DFT results

When monoclinic ordered Pd4Te0.5Se0.5 in C2 is calculated with HSE06 hybrid DFT (remark: doubtful: it includes the strain energy of another functional's geometry), the E_mix (ref. Pd4Te and Pd4Se, both Fdd2) is 6.943 meV atom⁻¹.